Calculated properties

W in Im-3m, ordered alloy formed by replacing 1 out of every 16 W atoms with V, neutral W15V cell of symmetry Pm-3m, in tension along [100], other stresses relaxed / GGA-PBEsol (remark: not checked against measurements; earlier instabilities weren't tested) / ideal tensile strength (first maximum of the true stress): 30.4 GPa / engineering tensile strain at peak stress: 15 %
a-Al$_2$O$_3$ on a-SiO$_2$, Al atom (bonded to 1 H at 1.65 Å and 3 O at 1.71 to 1.74 Å; bonded to the added H; 2.3 Å into the amorphous Al2O3 from the interface) at an O vacancy with added 2 H (charge +2; 3.0 Å into the amorphous Al2O3 from the interface) in a stack / r²SCAN ΔSCF on HSE06 geometries (remark: atoms' shifts narrowly missed their lab check; one small model of the interface; the frozen core made Al's shifts 12% off in test molecules) / Al 2p core-level shift (CLS) referenced to the same atom in the defect-free cell: 1.16 eV
complex of a Ga vacancy and 2 added H near the a-Al$_2$O$_3$/a-InGaZnO$_4$ interface, 2.2 Å into the amorphous InGaZnO4 from interface 1 / HSE06 (remark: one site in one model; the passivant doesn't stay bonded at the defect; includes a wider rearrangement of the stack; an unsure charge correction; this method missed its lab check) / defect level (+5/+1) above E$_V$ of a-InGaZnO$_4$: 1.19 eV / defect level (+1/-1) above E$_V$ of a-InGaZnO$_4$: 1.60 eV
diamond cubic Si in Fd-3m, B-Si pair (B$_\text{Si}$–Si$_\text{i}$), net spin 0 μB at charge +1 and 1 μB at charge 0 / HISS + one-dimensional multiphonon theory with HSE06 coupling (remark: one charge is never the lowest (negative U); the carrier changes its orbital on the way; such values missed their lab check badly, and real capture can be far faster) / hole capture cross section by direct multiphonon emission at 300 K for the defect in charge state 0: 3.7e-18 cm²
Mo(110) covered by a half-monolayer O adlayer in threefold hollows, (2×1) periodicity, one impact of a neutral 50 eV Ar atom, incident along the normal, on a line that passes 0.97 Å from Mo 0.1 Å below the top and 1.70 Å from Mo at the top, slab at 0 K / r²SCAN molecular dynamics (remark: not checked against measurements; a longer run might end differently; one trajectory, not a mean) / number of bonds of the slab remaining broken among retained atoms, after relaxation: 3 / number of new bonds in the slab between the atoms that remain, after relaxing: 3
adsorbed CoH(PF$_3$)$_4$ on CoSi(100) (mixed Co/Si termination, PF$_3$ precoverage 2.6 nm⁻²), 1.56 nm² cell / rev-vdW-DF2 (remark: this method missed its lab check on clean surfaces) / adsorption energy E$_{ads}$ (negative = bound): -0.78 eV / weakening of adsorption relative to the clean surface (positive if weaker): -0.07 eV
pristine (10-10) facet of Ru, ordered monolayer of the phosphonic acid C12H27O3P (R-PO(OH)2 → RPO3H* + ½ H2, R = dodecyl), 4.36 molecules per nm², 1 per cell / rev-vdW-DF2 (remark: this kind of calculation missed its lab check; such changes were mostly too negative) / coating-induced work function change: -1.55 eV
InP (indium phosphide) in F-43m, nickel on the indium sublattice at the P-core 30° Shockley partial dislocation, Burgers vector 1/6⟨112⟩, line along ⟨110⟩, glide plane (111), core structure: glide set, with its core atoms paired along the line, one defect per 16.7 Å of line / r²SCAN (remark: this method missed its lab check in Si; includes the potential of a charged line, which depends on the cell) / E$_b$ to the dislocation (q = -1, E$_b$ > 0 attractive): 0.49 eV